Computed values

Calculations on SrPbHg6Ti8O24 (R3) with r2SCAN meta-GGA yield a volume per atom of 13 Å³/atom.

With r2SCAN+rVV10, we obtain for PF3(11-22) (P6_3mc) a γ_surf of 0.1 J m⁻².